Calculated properties

At the HSE level, a neutral Nb-on-Ir antisite in Ti3Nb3Ir2 (R32) (32-atom cell, from the pure elements) (remark: doubtful: it includes the strain energy of another functional's geometry) shows a formation enthalpy of 3.2 eV.

At the r²SCAN level, the neutral point defect $\mathrm{Se_{Zn}}$ (site 3 of 5) in HgZn$_{5}$Se$_{3}$Te$_{3}$ (P3m1) (supercell size: 36 atoms, reference: pure elements) shows a formation enthalpy of 2.8 eV.

According to LDA, a neutral I vacancy (next to 3 In, 1 Rb and 2 Tl) in RbTlIn2I4 (P2/m) (32-atom cell, from the pure elements) (remark: doubtful: it includes the strain energy of another functional's geometry) has a formation enthalpy of 3.6 eV.

According to r2SCAN-L, the neutral point defect $\mathrm{H_{i}}$ in Mg$_{2}$Ga$_{2}$S$_{5}$ (P$\bar{3}$m1) (supercell size: 36 atoms, reference: pure elements) (remark: doubtful: it includes the strain energy of another functional's geometry) has a formation enthalpy of 1.9 eV.

According to r2SCAN+D3(BJ)-ATM, the neutral point defect $\mathrm{Be_{i}}$ in BeV$_{2}$O$_{6}$ (C2) (supercell size: 36 atoms, reference: pure elements) (remark: doubtful: it includes the strain energy of another functional's geometry) has a formation enthalpy of -3.5 eV.

At the HSE level, the neutral point defect $\mathrm{V_{Ge}}$ in Ti$_{5}$Ge$_{2}$Sb (I4/mcm) (supercell size: 32 atoms, reference: pure elements) (remark: doubtful: it includes the strain energy of another functional's geometry) shows a formation enthalpy of 3.5 eV.

According to MACE-MPA-0+D3(BJ) (machine-learned potential), a neutral Ge vacancy in HfGeO4 (P4/nbm) (48-atom cell, from the pure elements) has a formation enthalpy of 10.5 eV.

According to vdW-DF-cx, a neutral In vacancy in Au3Ag2In (P-6m2) (24-atom cell, from the pure elements) (remark: doubtful: it includes the strain energy of another functional's geometry) has a formation enthalpy of 0.3 eV.

At the HSE06+D3(BJ) level, a neutral B vacancy in VB2F8 (C2/m) (33-atom cell, from the pure elements) (remark: doubtful: it includes the strain energy of another functional's geometry) shows a formation enthalpy of 4.6 eV.

According to r2SCAN+rVV10, the neutral point defect $\mathrm{V_{Cd}}$ in ZrCd (P4/nmm) (36-site supercell, μ_Cd at the Cd-rich limit) has a formation enthalpy of 1.4 eV.

At the rev-vdW-DF2 level, a neutral Cu interstitial in Ga6As5Sb (Pm) (48-atom cell, from the pure elements) (remark: doubtful: it includes the strain energy of another functional's geometry) shows a formation enthalpy of 1.6 eV.

According to GGA-PBEsol, a neutral La vacancy in LaAgOSe (P4/nmm) (32-atom cell, from the pure elements) has a formation enthalpy of 9.7 eV.

At the PET-OMAD-S (machine-learned potential) level, the neutral point defect $\mathrm{Rh_{Ge}}$ (5-fold site) in La$_{2}$Rh$_{4}$AlGe$_{3}$ (P$\bar{4}$m2) (supercell size: 30 atoms, reference: pure elements) shows a formation enthalpy of 1.9 eV.

According to r²SCAN, the neutral point defect $\mathrm{B_{i}}$ in FePd$_{3}$ (P6$_{3}$/mmc) (24-site supercell, μ_Fe at the Fe-rich limit) has a formation enthalpy of 0.2 eV.

According to PET-OMat-S (machine-learned potential), a neutral Zr vacancy in Zr2SnSiTe2 (P-4m2) (24-atom cell, from the pure elements) has a formation enthalpy of 2.6 eV.

At the LDA level, the neutral point defect $\mathrm{V_{La}}$ (15-fold site) in La$_{2}$AlSi (Pmc2$_{1}$) (supercell size: 32 atoms, reference: pure elements) (remark: doubtful: it includes the strain energy of another functional's geometry) shows a formation enthalpy of 3.2 eV.